First-principles data

Formula; Space group; Case; Theory; Remark; Result
Sr4GeP4; P-43n, no. 218; temperature: 300, mass of: P, mass: 74.9; Boltzmann equation in r2SCAN+rVV10, with P's mass set to 74.9; -; "mean lattice thermal conductivity at 300 K by the Boltzmann equation in r2SCAN, with one element's mass changed 2.04 W/(m K); lattice thermal conductivity in its best direction at 300 K by the Boltzmann equation in r2SCAN, with one element's mass changed 2.04 W/(m K); lattice thermal conductivity in its worst direction at 300 K by the Boltzmann equation in r2SCAN, with one element's mass changed 2.04 W/(m K); ratio of the best direction's lattice thermal conductivity to the worst's at 300 K by the Boltzmann equation in r2SCAN, with one element's mass changed 1.00; mean lattice thermal conductivity with one isotope of each element at 300 K by the Boltzmann equation in r2SCAN, with one element's mass changed 2.05 W/(m K); mean width of the phonons, as a share of their frequency, at 300 K by the Boltzmann equation in r2SCAN, with one element's mass changed 1.41 %"
Fe7Si4O16; P21/c; -; r2SCAN+U; -; "shear modulus 61 GPa; Young's modulus 160 GPa"
SrCd3O4; Imm2; -; r2SCAN; -; electronic permittivity by r2SCAN 4.77
Gd2ZrO5; Cmcm; -; HSE06; -; computed least direct gap 5.59 eV
Rb4V2O7; C2/m, no. 12; gap: own, wavelength: 589, thickness: 300; r2SCAN+U with independent particles and r2SCAN+U's gap, where absorption reaches 1 per μm; by direct transitions alone, 0.04 eV above the indirect gap; photon energy at which absorption reaches 1 per μm 3.98 eV
In2HfF6; P-3m1, no. 164; -; HSE06+D3; -; formation energy -2.91 eV per atom
L10 PdZn; -; -; r2SCAN with the coupling to phonons; -; Sommerfeld coefficient γ in r2SCAN, with any correction for spin-orbit coupling 1.13 mJ/(mol K²)
Zn3MoN4; Pmn21; -; r2SCAN; -; electronic permittivity by r2SCAN 7.04